First-principles data

Within HSE, Ta4CoSi [I422] is found to have an incompressibility of 237 GPa.
Within GGA-PBEsol, TaTi$_{3}$Si$_{2}$Ge$_{2}$ [Pmmm] is found to have an incompressibility of 144 GPa.
Pb$_{6}$CdSe$_{7}$ [I4/mmm] was studied in GFN1-xTB (tight binding), where its c$_{44}$ equals 7.97 GPa, its Voigt-Reuss-Hill Poisson ratio ν$_{VRH}$ equals 0.349, its longitudinal acoustic velocity (polycrystalline average) equals 3.675 km s⁻¹, its S-wave velocity of the polycrystalline material equals 1.770 km s⁻¹ and its Θ$_{D}$ (elastic) equals 199.8 K.
Within MS-B86bl, CdTa2O6 [C2/m] is found to have a calculated direct gap E$_{g}$,dir of 4.167 eV.
ordered BaS$_{0.25}$Se$_{0.75}$ [P4/mmm] (cell parameters taken from Sr$_{4}$SSe$_{3}$) was studied in r²SCAN, where its calculated direct gap E$_{g}$,dir equals 1.989 eV.
Within r²SCAN, HfAg$_{2}$ [P4/nmm] is found to have an E$_{f}$ of -0.05 eV per atom.
Within GGA-PBEsol, Li2ZnIn2Se4S [Cm] is found to have a ⟨ε$_{∞}$⟩ of 6.343 and a zero-frequency electronic refractive index (directional average) of 2.518.
Y$_{2}$Sc$_{3}$In$_{2}$N$_{7}$ [R3m] was studied in r²SCAN, where its calculated direct gap E$_{g}$,dir equals 1.632 eV.
Within HSE, YZrIr$_{2}$Al [F222] is found to have an average volume per atom of 19.8 A^3/atom.
Within GGA-PBEsol, LiCa$_{2}$PSe [P4/mmm] ((001) plane strained biaxially by -1.5%) is found to have a lowest zone-center optical phonon frequency (negative if imaginary) of -79.60 cm⁻¹.
NaNbO$_{3}$ [P4mm] was studied in r²SCAN, where its lowest zone-center optical phonon frequency (negative if imaginary) equals 34.98 cm⁻¹.
Ge$_{3}$Si$_{2}$C [P3m1] was studied in HISS, where its calculated band gap E$_{g}$ equals 0.00 eV.